Simulation summary

crystal & symmetry & method & result \\
\hline
CsTa2S4 & Pnnm & r²SCAN+rVV10 & mean Bader charge (Cs) 0.82 e; mean Bader charge (Ta) 1.77 e; mean Bader charge (S) -1.09 e \\
Mo$_4$Mn$_2$Al$_3$C$_3$ & C2/c & r2SCAN & mean Bader charge (Mo) 0.41 e; mean Bader charge (Mn) 0.54 e; mean Bader charge (Al) 0.53 e; mean Bader charge (C) -1.43 e \\
Sc$_3$SiSe & P2$_1$/m & r2SCAN & mean Bader charge (Sc) 1.35 e; mean Bader charge (Si) -2.43 e; mean Bader charge (Se) -1.61 e \\
RhSn4 & P3121 & r2SCAN & mean Bader charge (Rh) -0.89 e; mean Bader charge (Sn) 0.22 e \\
Mn$_3$Sb$_2$O$_4$I$_4$ & Cmce & r²SCAN+U+rVV10 & mean Bader charge (Mn) 1.38 e; mean Bader charge (Sb) 1.87 e; mean Bader charge (O) -1.34 e; mean Bader charge (I) -0.63 e \\
Hf$_2$ZrPd$_4$As$_4$ & Pm & r2SCAN & mean Bader charge (Hf) 1.72 e; mean Bader charge (Zr) 1.73 e; mean Bader charge (Pd) -0.47 e; mean Bader charge (As) -0.83 e \\
La$_6$Ge$_2$PN & P2$_1$/c & r²SCAN+rVV10 & mean Bader charge (La) 1.25 e; mean Bader charge (Ge) -1.92 e; mean Bader charge (P) -1.81 e; mean Bader charge (N) -1.83 e \\
Cs$_2$HgBr$_4$ & Pnma & r²SCAN+rVV10 & mean Bader charge (Cs) 0.86 e; mean Bader charge (Hg) 0.65 e; mean Bader charge (Br) -0.59 e \\